ErRhSi [Pnma] by r2SCAN meta-GGA → elastic modulus c44 94.0 GPa, elastic modulus c55 70.8 GPa, elastic modulus c66 86.0 GPa
FrBrCl [I4/mmm] by r2SCAN+rVV10 → occupation n_4p per Br atom 5.1, occupied Br 4p band center relative to the valence band maximum -1.77 eV, occupation n_3p per Cl atom 5.7, occupied Cl 3p band center relative to the valence band maximum -0.69 eV
Mo2O12P2Sr [P21/c] by r2SCAN meta-GGA → average Bader volume of Sr 17.8 Å3, average Bader volume of Mo 8.9 Å3, average Bader volume of P 2.7 Å3, average Bader volume of O 15.3 Å3
AgRbSe [P-6m2] by r2SCAN+rVV10 → average Bader volume of Rb 27.3 Å3, average Bader volume of Ag 25.9 Å3, average Bader volume of Se 33.9 Å3